Computed values

* Ti4O7 in P1, #1: r2SCAN+U largest spin moment within a sphere 0.61 μB
* Mg2Ga6Ge in Immm, #71: r2SCAN meta-GGA states at the Fermi level per eV per atom of its element (Ga 4s) 0.11, states at the Fermi level per eV per atom of its element (Ga 4p) 0.26, states at the Fermi level per eV per atom of its element (Ge 4s) 0.067, states at the Fermi level per eV per atom of its element (Ge 4p) 0.33
* Ag2AuGaF6 in C2/m, #12: r2SCAN meta-GGA elastic constant (C44) 15.4 GPa, elastic constant (C55) 29.1 GPa, elastic constant (C66) 11.3 GPa, elastic constant (C15) 37.8 GPa, elastic constant (C25) 0.8 GPa, elastic constant (C35) 8.1 GPa
* K3Sc2AlSe6 in C2/m, #12: r2SCAN with spin–orbit coupling valence spin splitting 0.00 meV, valence spin splitting coefficient α 0.00 eV Å, conduction spin splitting 0.00 meV, conduction spin splitting coefficient α 0.00 eV Å
* Hf5Mn7 in P-3m1, #164: r2SCAN meta-GGA nearest neighbours (Mn–Mn) 2.51 Å, nearest neighbours (Hf–Mn) 2.71 Å, nearest neighbours (Hf–Hf) 3.07 Å
* Ca8Mn3N8 in C2/m, #12: r2SCAN meta-GGA log moment slope with log volume 0.30, hydrostatic bulk modulus 77.7 GPa
* Ta3NbGa2C2 in P3m1, #156: r2SCAN meta-GGA shear modulus 120 GPa, Young's modulus 300 GPa, Poisson ratio 0.26, density 11.6 g/cm³, hydrostatic bulk modulus 204 GPa, universal anisotropy index 0.30
* LaMgCd2 in Fm-3m, #225: r2SCAN meta-GGA volume 25.6 Å³/atom